First-principles data

formula, space group, system, method, remark, result, observed
Zn3SSeTe, P3m1, -, PBEsol, -, GH 27.85 GPa; Young's modulus (Voigt–Reuss–Hill average) 72.63 GPa; elastic stiffness c11 100.8 GPa; elastic stiffness c12 45.07 GPa; elastic stiffness c13 36.39 GPa, -
C2MoTi, P4/mmm, on the lattice of TiZrC2, PET-OMAD-S (machine-learned potential), -, GH 109.5 GPa; Young's modulus (Voigt–Reuss–Hill average) 270.7 GPa; elastic stiffness c11 325.8 GPa; elastic stiffness c12 73.79 GPa; elastic stiffness c13 102.7 GPa; elastic stiffness c33 325.7 GPa, -
cinnabar cadmium telluride, -, on the lattice of HgTe, PET-MAD-S 1.6 (machine-learned potential), doubtful, GH 15.08 GPa; Young's modulus (Voigt–Reuss–Hill average) 39.38 GPa; elastic stiffness c11 50.74 GPa; elastic stiffness c12 19.46 GPa; elastic stiffness c13 27.43 GPa; elastic stiffness c33 55.83 GPa, "unstrained CdTe (F-43m): shear modulus 14.2 GPa; unstrained CdTe (zincblende, F-43m): Young's modulus 37 GPa"
Al3N2P, Imm2, -, SevenNet-0 (machine-learned potential), -, GH 59.58 GPa; Young's modulus (Voigt–Reuss–Hill average) 154.6 GPa, -